First-principles data

When a (11-20) slab of strontium magnesium phosphide SrMg<sub>5</sub>P<sub>4</sub> (space group P-3m1) (4.2 Å film) is calculated with hybrid DFT (HSE06), the average nearest-neighbour interatomic distance is 2.552 Å, the height difference between the highest and lowest nuclei in the film is 2.218 Å and the minimum atomic pair distance r<sub>min</sub> is 2.474 Å.